First-principles data

LDA (VWN) gives an Au dopant on a Ni site (Au_Ni) in CdI2-type NiO2 (biaxial ε∥ = -0.5% on (0001), doping level 1/9) a calculated largest energy gap near the Fermi level of 0.742 eV and a calculated E_LUMO − E_HOMO of 0.000 eV.
rev-vdW-DF2 predicts that neutral antisite Nb on the Cu sublattice (Nb_Cu) in intermetallic NbCu2 (Fd-3m) (24-atom host supercell) has a near-Fermi-level density of states (DOS, window half-width ≈ 0.4 eV) of 1.039 states/eV per atom.
HSE06@PBE predicts that a thin film exposing the (110) face of GaSb (gallium antimonide) (thickness ~13 Å, As replacing the outermost Sb atoms) has a calculated band gap of 0.81 eV.
r²SCAN predicts that Nb substituting for Ta in AlTaO4 (Pbcn) (1 in 8) has a unit cell dimension a of 4.473 angstrom, a b of 11.29 angstrom, a lattice parameter c of 4.759 angstrom, an average of the 6 shortest interatomic distances from the doping site of 2.005 angstrom and a volume change per atom of 0.032 %.
DFT-LDA gives a neutral In vacancy (V_In) in InTe (indium telluride) (P6_3/mmc) (32-atom host supercell) (remark: doubtful) a net spin magnetisation per cell of 0.477 μ_B and a max. atomic spin moment ms of 0.051 μ_B.
r²SCAN predicts that CdSb-type ZnSb(001) surface (d_slab = 4.0 Å) has an ionization potential (IP) of 4.61 eV.
GGA-PBEsol predicts that a neutral Hg vacancy (Vac_Hg) (site 2 of 2) in Hg4GaVO8 (mercury gallium vanadium oxide) (F222) (28 atoms per supercell, pure elements as reference) has a ΔEf of 3.12 eV.
RPBE predicts that Zn2SSe(11-20) surface (R3m) (d_slab = 7.8 Å) has an ionization potential (IP) of 5.76 eV.
r²SCAN gives a Ta dopant on a Ti site (Ta_Ti) in intermetallic TiMo7 (Cmmm) (1/4 substitution) a near-Fermi-level density of states (DOS, window half-width ≈ 0.4 eV) of 0.503 states/eV per atom.
GGA-PBE gives the (101) surface of BaMn2P2 (barium manganese phosphide) (I4/mmm) (d_slab = 7.2 Å) a near-Fermi-level density of states (DOS, window half-width ≈ 0.2 eV) of 0.754 states/eV per atom, a spin polarization near the Fermi level of -49.03 % and a max. atomic spin moment ms of 3.232 μ_B.
DFT-LDA predicts that the (100) surface of HfCoNiSi2 (hafnium cobalt nickel silicide) (I-4m2) (d_slab = 5.6 Å) has a work function φ of 4.57 eV.
GGA-PBEsol gives a Ti dopant on a W site (Ti_W) (next to 2 C and 4 N) in Nb2W2CN3 (Pm) (1/6 substitution) a ΔE_sub of -2.61 eV.
AM05 gives Au(110) surface (Im-3m) (d_slab = 9.3 Å) a work function φ of 5.24 eV. In the lab, Au (fcc, Fm-3m) shows a work function of 5.2 eV (single crystal, (110) face).
PET-OMAD-S (machine-learned potential) gives Si2CGe(11-20) surface (P3m1) (d_slab = 7.0 Å) a specific surface energy of 0.61 J/m2.
DFT-LDA gives Ti2MoSi6 (titanium molybdenum silicide) (C222) a near-Fermi-level density of states (DOS, window half-width ≈ 0.2 eV) of 0.290 states/eV per atom.
DFT-LDA predicts that a two-dimensional crystal of rhombohedral BiI3 (4-layer) has an EA of 4.29 eV.